First-principles data

## CoAgCl₃ (space group Cmc2₁)
r2SCAN+rVV10 results
remark: not the ground state
mean electron effective mass: 4.21 electron masses